Simulation summary

At the HSE06 level, F on O's site next to interstitial N in monoclinic HfO2 [P21/c] (in its lowest form at each charge) (remark: not checked against measurements) shows a change in formation energy at a hydrostatic volume change of -1.5% (charge 0) of 129 meV, a change in formation energy at a hydrostatic volume change of +1.5% (charge 0) of -112 meV, a change in formation energy at -2% biaxial strain in the (001) plane (charge 0) of 46 meV, a change in formation energy at +2% biaxial strain in the (001) plane (charge 0) of -48 meV, a change in formation energy at -1% strain under uniaxial stress along [100] (charge 0) of 38 meV and a change in formation energy at +1% strain under uniaxial stress along [100] (charge 0) of -34 meV.
At the PBEsol at r²SCAN's lattice level, the complex formed by substitutional N and interstitial F (N_Si–Fᵢ) in silicon-I (charge 0, C1 but nearly Cs symmetry, local vibrational mode: the 2nd highest of 3) shows a harmonic wavenumber (64-site cell, one k-point) of 680 cm-1.